First-principles data

When K2TlInBr6 (R3) is calculated with r2SCAN+rVV10, the ΔE(VB1–VB2) is 0.70 eV.

When Fe₂Al₃ (I4/mmm, No. 139) is calculated with DFT-r2SCAN, the mean Bader basin volume V_Bader of Fe is 20.1 Å³ and the mean Bader basin volume V_Bader of Al is 7.3 Å³.

We ran DFT-r2SCAN on Y₂Ni₃IrP₄ (P4̄m2, No. 115) and found that its λ at the reflectance dip is 670 nm and its reflectivity at the dip is 46 %.

We ran DFT-r2SCAN on Fe₂Ni₅Ir₂ (C2/m, No. 12) and found that its worst-axis resistivity scaling figure of merit ρ0 × λ is 19.0 ×10⁻¹⁶ Ω m² and its spin polarisation of the current is 37 %.

When Ca₂ScOsO₆ (P2₁/c, No. 14) is calculated with DFT-r2SCAN, the ratio of bulk to shear moduli (K/G) is 1.91, the longitudinal acoustic velocity is 7.15 km/s, the vt is 3.97 km/s, the vm is 4.42 km/s, the TD is 576 K and the minimum phonon thermal conductivity is 1.6 W/(m K).

We ran DFT-r2SCAN on LaPt₃Zn₂ (P6/mmm, No. 191) and found that its worst-axis resistivity scaling figure of merit ρ0 × λ is 21.6 ×10⁻¹⁶ Ω m².

We ran DFT-r2SCAN on Zn₂In₃ (P6₃/mmc, No. 194) and found that its N(EF) is 0.32 per eV per atom.

We ran DFT-HSE06 on PtSeS (R-3m) and found that its calculated Eg is 1.1 eV.

We ran DFT-r2SCAN on Ca₄IrGa₁₂ (Im3̄m, No. 229) and found that its bulk elastic modulus is 67 GPa.

We ran DFT-r2SCAN on Lu₂Co₃Ga₉ (Cmcm, No. 63) and found that its N(EF) is 0.34 per eV per atom.

We ran r2SCAN+rVV10 on Pb₂Hf₃S₈ (C2/m, No. 12) and found that its hull distance is 39 meV per atom, its cohesion energy is 5.34 eV/atom, its density is 6.21 g cm⁻³ and its formation energy with SOC is -1.389 eV/atom.

We ran DFT-r2SCAN on Au2MnAl (Fm-3m) and found that its Mn magnetic moment is 4.10 Bohr magnetons and its Al magnetic moment is -0.05 Bohr magnetons.

When RbK₂PaI₈ (P2/m, No. 10) is calculated with r2SCAN+rVV10, the mean atomic volume is 47 Å^3/atom.

We ran DFT-r2SCAN on BaMg₄ (I4/mmm, No. 139) and found that its Re εr at 633 nm wavelength is -16 and its Im(ε) at 633 nm is 16.

We ran DFT-r2SCAN on Ag₂CoV₂S₆ (C2/m, No. 12) and found that its electron effective mass mn* (density of states) is 5.1 m_0, its conduction band effective density of states Nc at room temperature is 2.9e+20 cm⁻³, its spacing of the two lowest conduction bands in the spin channel of the CBM is 0.01 eV, its energy of the opposite-spin conduction band minimum above the CBM is 0.52 eV, its effective mass (holes) is 5.6 m_0 and its hole density-of-states effective mass is 5.7 m_0.

When NbBrCl₃ (C2/m, No. 12) is calculated with r2SCAN+rVV10, the hull distance is 3 meV per atom, the cohesion energy is 3.92 eV/atom and the density is 3.61 g cm⁻³.